DFT (PBEsol) gives cubic ruthenium monosilicide in Pm-3m, No. 221 (in compression along [100], other stresses relaxed) (remark: not checked against measurements; in r2SCAN an instability sets in before the peak) an ideal compressive strength (first maximum of the true stress) of 96.8 GPa and an engineering compression strain ε_peak corresponding to the peak stress of 16 %.
r2SCAN meta-GGA predicts that cubic cadmium telluride in F-43m, No. 216 (in compression along [110], other stresses relaxed) (remark: not checked against measurements; in r2SCAN an instability sets in before the peak) has an ideal compressive strength (first maximum of the true stress) of 14.2 GPa, an engineering compression strain ε_peak corresponding to the peak stress of 22 % and an ideal strength normalized by Young's modulus of 0.355.